First-principles data

| Compound | Space group | System | Method | Remark | Result | expt. |
|---|---|---|---|---|---|---|
| K2ZrWO6 | P4/mmm, tetragonal | - | DFT (PBE) | doubtful | density of states within about 0.4 eV of the Fermi level 0.086 states/eV per atom | - |
| TaNb3N4 | P-6m2, hexagonal | Sn-on-Nb substitution, substitution level 1/9 | DFT (PBE) | doubtful | density of states within about 0.4 eV of the Fermi level 0.171 states/eV per atom | - |
| LiNiP2O7 | C2, monoclinic | neutral missing O atom (site 3 of 4), cell size N_atoms = 33 | r2SCAN meta-GGA | - | density of states within about 0.4 eV of the Fermi level 0.147 states/eV per atom; spin polarisation near the Fermi level -34.51 %; net spin moment of the cell 5.001 μB; largest spin moment on one atom 1.610 μB | - |
| ZrTi2 | P-6m2 | - | DFT-LDA | - | density of states within about 0.4 eV of the Fermi level 1.274 states/eV per atom | - |
| FeB-type TiSi | Pnma | neutral Ti-on-Si antisite, 32-atom cell | DFT (PBE) | - | density of states within about 0.4 eV of the Fermi level 0.558 states/eV per atom | - |
| WMoS2Te2 | Pm, monoclinic | Sb-on-S substitution (site 4 of 4), 12.5% Sb doping | vdW-DF-C09 | - | density of states within about 0.4 eV of the Fermi level 0.323 states/eV per atom | - |
| Ta2Nb3N5 | P-6m2, hexagonal | neutral missing Nb atom (site 2 of 2), cell size N_atoms = 40 | DFT (PBEsol) | - | density of states within about 0.4 eV of the Fermi level 0.223 states/eV per atom | - |
| MnIrSi | Pnma, orthorhombic | - | DFT (PBE) | - | density of states within about 0.4 eV of the Fermi level 0.493 states/eV per atom; spin polarisation near the Fermi level -14.95 %; largest spin moment on one atom 3.372 μB | ordered moment = 3.8 μB (for Mn, non-collinear cycloidal magnetic structure, neutron scattering) |